Calculated properties

Task: estimate the r2SCAN meta-GGA result for Mn at the Σ11 (113)[1-10] symmetric tilt grain boundary in bcc Mo (substituting for Mo, 1.01 solute atoms per nm²).
Answer: shortest Mn–Mo interatomic distance 2.41 Å, Bader partial charge on the Mn solute -0.14 e and solute-induced expansion normal to the boundary (relative to the clean boundary) -0.04 Å